Calculated properties

Calculations on Ti(N(CH3)2)Cl2 adsorbed on Si/Ti-terminated C54-TiSi2(131) (axes a < b < c) with rev-vdW-DF2 yield a shortest Ti–Si bond length between adsorbate and surface of 2.57 Å, a nearest-neighbour distance from adsorbate Ti to surface Ti of 3.01 Å, a shortest N–Ti bond length between adsorbate and surface of 2.09 Å, a shortest C–Ti bond length between adsorbate and surface of 2.57 Å, a shortest Cl–Ti bond length between adsorbate and surface of 2.38 Å and a d(Ti–N) in the adsorbate of 2.06 Å.